At the PBEsol level, tetragonal Ti3Mn2Fe [P4/mmm, tetragonal] shows an E_f of -0.35 eV atom⁻¹.

At the r²SCAN level, monoclinic ordered Ba0.2Ca0.8O [C2/m, monoclinic] shows an E_f of -3.05 eV atom⁻¹.